DFT results

C at the asymmetric 35.4° grain boundary (1 -4 1)/(-11 -4 5) (Σ27) in fcc Cu, lowest-energy solute arrangement identified, 2.46 per nm² | r²SCAN (remark: not checked against measurements; the solute changed the boundary's structure) | segregation energy from its most stable site in bulk Cu (negative if bound) (mean per solute atom) -1.28 eV